Calculated properties

At the r2SCAN level, the (001) face of Sc-Pd-Au compound Sc2Pd3Au4 (C2/m) (8.0 Å thick) shows a calculated band-gap energy of 0.00 eV. At the HSE06 level, the (010) face of Pd-Au compound Pd4Au3 (Immm) (7.9 Å thick) shows a calculated band-gap energy of 0.00 eV. According to PBEsol, the (100) face of V-Pd-Au compound VPd5Au2 (I4/mmm) (9.8 Å thick) has a calculated band-gap energy of 0.00 eV. According to HISS, the (11-20) surface of Ag2CuAl2 (R3m) (4.3 Å film) has a calculated band-gap energy of 0.00 eV. At the PBEsol level, the (100) face of Zr-Pd-In compound Zr6PdIn (I4/mmm) (8.8 Å thick) shows a calculated band-gap energy of 0.00 eV. According to HISS, the (110) surface of ZnPo (F-43m) (20.0 Å film) has a calculated band-gap energy of 1.27 eV. At the TASK level, the (11-20) face of Ba-Sr-Au compound BaSrAu4 (P6/mmm) (7.1 Å thick) shows a calculated band-gap energy of 0.00 eV. According to HSE06, the (11-20) face of Co-Ni-Cu compound CoNiCu2 (R3m) (6.2 Å thick) has a calculated band-gap energy of 0.00 eV. At the DD-PBE0 level, RbTl2ClBr2 (Cm) shows a calculated band-gap energy of 4.62 eV. According to r²SCAN+D3(BJ), ReMo2S4Se2 (Cm) has a calculated band-gap energy of 0.00 eV. According to HSE06+D3(BJ), ZnTa2Br2Cl4 (C2/m) has a calculated band-gap energy of 0.00 eV. At the HISS level, Zr2Hf3CN4 (I4mm) shows a calculated band-gap energy of 0.00 eV.